CaF2-type cobalt disilicide, neutral silicon vacancy, 24-atom simulation cell, Si-rich chemical potentials; MACE-MPA-0 (machine-learned potential); formation energy 2.23 eV